Simulation summary

| crystal | symmetry | system | theory | remark | result |
|---|---|---|---|---|---|
| Si diffusion into the Ta(110) surface | - | 1.6 Si atoms/nm², from its most stable site on the surface to that 2.15 to 4.3 Å deep | BEEF-vdW on rescaled rev-vdW-DF2 geometries | not checked against measurements; the saddle leads to a state with a displaced host atom | overall activation barrier Ea (not ZPE-corrected) 4.21 eV |
| Rh(PF3)⁺ → Rh⁺ + PF3 (gas phase) | - | - | ωB97M-V//ωB97X-D3(BJ) | not checked against measurements; an atom's spin-orbit lowering may be too small | energy of dissociation at 0 K 1.62 eV |
| SiO2 on 4H-SiC(0001) and (000-1) (model 2) | - | O atom (bonded to 2 Si at 1.61 to 1.62 Å with an angle of 137°; 5.6 Å into the amorphous SiO2 from the interface at the C face (000-1) of 4H-SiC) in a stack | r2SCAN ΔSCF on HSE06 geometries | atoms' shifts narrowly missed their lab check; one small model of the interface | ΔEB(O 1s) referenced to the average line position inside the a-SiO2 layer -0.05 eV |
| WO3 (tungsten trioxide) | P2_1/c, #14 | molybdenum at the tungsten position (Mo_W) | r2SCAN with HSE06 band edges | less sure for a partly filled d or f shell; the carriers may be the host's own; a charge may not be stable; the host's gap is unsure | trap level Et − Ev (2+/0) 0.65 eV; trap depth Ec − Et (2+/0) 2.46 eV |